{"formula": "underdense amorphous InGaZnO4 of density 5.24 g/cm³", "case": "O atom (neighbours Ga at 1.89 Å (which has 4 O), Ga at 1.96 Å (4 O), Ga at 2.01 Å (4 O); 1.77 Å from the defect) at an O vacancy (charge +2; the missing O was bonded to 2 Ga and 1 Zn; nearest metals Ga at 1.8 Å, Ga at 2.0 Å, Zn at 2.3 Å, Zn at 3.0 Å and Zn at 3.7 Å)", "xc": "HSE06 ΔSCF on r2SCAN geometries", "remark": "not checked against measurements; a learned potential made the glass; includes a lasting rearrangement of the glass; without the cell's charged background, about 0.2 eV higher per unit of positive charge", "core-level O 1s binding-energy shift (relative to its element's mean in the defect-free film) [eV]": 0.74}
{"formula": "low quartz (SiO2)", "case": "C_Si-F_O pair, most stable configuration of each charge state", "xc": "r2SCAN meta-GGA", "remark": "not checked against measurements", "relaxation volume (charge 0) [Å³]": -2.4}